Calculated properties

At the harmonic transition-state theory on RPBE//rev-vdW-DF2 level, CH₃OH(ads) → CH₃O(ads) + H(ads) on Ru(101̄5) with 1.2 nm⁻² of preadsorbed 2,4-dimethylpentadienyl (1.69 nm² cell, dmpd: 2,4-dimethylpentadienyl) (remark: any barrier to entering the layer is left out) shows a decadic logarithm of the reactive sticking coefficient at 300 °C in the absence of blocking by the layer of -4.7. According to harmonic transition-state theory on rev-vdW-DF2, the reaction NH3* → NH2* + H* on Mo(321) precovered with 2.7 CH2CHCH2 per nm² (1.11 nm² cell) (remark: this method missed its lab check on clean surfaces' barriers; any barrier to entering the layer is left out) has a decadic logarithm of the reactive sticking coefficient at 300 °C in the absence of blocking by the layer of -0.5. At the harmonic transition-state theory on rev-vdW-DF2 level, the reaction N2H4* → NH2NH* + H* on Ir(211) precovered with 1.8 CH2CHCH2 per nm² (1.09 nm² cell) (remark: this method missed its lab check on clean surfaces' barriers; any barrier to entering the layer is left out) shows a decadic logarithm of the reactive sticking coefficient at 300 °C in the absence of blocking by the layer of 0.0. According to harmonic transition-state theory on RPBE//rev-vdW-DF2, Si₂H₆* ⟶ SiH₃SiH₂* + H* on a 15.8 nm⁻² Si-precovered, Si-terminated PtSi(011) surface (b < a < c) (surface cell area 1.58 nm²) (remark: the search may have missed a lower arrangement of the layer) has a common logarithm of the reaction probability per molecule striking the surface from the gas at 300 °C of -11.3.